a-Al2O3 with F coverage of 7.2 nm⁻², surface Al atom (bonded to 2 F and 2 O, and to F of the adsorbate; 1.0 Å below the adsorbate-free surface's top heavy atom) beside reacted F2 (split into 2 × F (on Al)), surface concentration Γ = 0.90 nm⁻² by PBEsol ΔSCF on r2SCAN+rVV10 geometries (remark: its lab check passed, but had no case like this; one small patch, and a learned potential made the glass; the surface is metastable, as it has a lower form; other products may be lower) => XPS chemical shift of Al 2p3/2 from the substrate component 0.29 eV